DFT results

Nb2GaC MAX phase (space group P63/mmc) by LDA => density of states within about 0.2 eV of the Fermi level 0.440 states/eV per atom
ZrTi2VSi4 (space group Pmm2, No. 25) by LAK (remark: doubtful: the k-mesh, or the interpolation on it, may be too coarse) => density of states within about 0.2 eV of the Fermi level 0.460 states/eV per atom
TaWSi4 (space group Cmmm, No. 65), -2.25% uniaxial deformation along [001] by r²SCAN => density of states within about 0.2 eV of the Fermi level 0.226 states/eV per atom, energy relative to the unstrained cell 10.32 meV/atom, uniaxial stress, positive in tension -10.51 GPa
hcp cobalt metal (space group P63/mmc, No. 194), under biaxial strain of +1.2% in the (0001) plane by LDA => density of states within about 0.2 eV of the Fermi level 0.915 states/eV per atom, spin polarisation near the Fermi level -50.66 %, largest spin moment on one atom 1.577 μB [measured: unstrained Co (P63/mmc): ordered moment 1.72 μB (for Co, 0 K, neutron diffraction)]
W4Ag (space group Fmmm, No. 69), +2.4% (001) biaxial strain, out-of-plane dimension fixed by GGA-PBE => density of states within about 0.2 eV of the Fermi level 0.590 states/eV per atom, energy relative to the unstrained cell 32.52 meV/atom, mean in-plane stress, positive in tension 12.48 GPa
Si4C3Ge (space group Amm2, No. 38) by LDA => density of states within about 0.2 eV of the Fermi level 0.103 states/eV per atom
MnPdCoCu5 (space group Pmm2) by GGA-PBEsol => density of states within about 0.2 eV of the Fermi level 0.620 states/eV per atom, spin polarisation near the Fermi level -32.25 %, largest spin moment on one atom 3.255 μB
Hf2TiNb2N5 (space group I4mm, No. 107) by GGA-PBE => density of states within about 0.2 eV of the Fermi level 0.368 states/eV per atom